First-principles data

Compound & Symmetry & System & Method & Remark & Result \\
\hline
L12 MgAl$_{3}$ & - & fixed MgGa$_{3}$ cell & mBEEF & doubtful & mean Fermi velocity 12.96 10⁵ m/s \\
NaAgAl$_{2}$S$_{4}$ & I-4, no. 82 & (001) biaxial strain, ε$_{∥}$ = +2%, ε$_{⊥}$ = 0 & CHGNet 0.3.0 (machine-learned potential) & - & lowest optical phonon at the zone centre (negative if imaginary) 41.88 cm⁻¹ \\